Simulation summary

SOGGA gives LiAuSi2 (P-6m2) a volume of 28.4 Å³ per atom.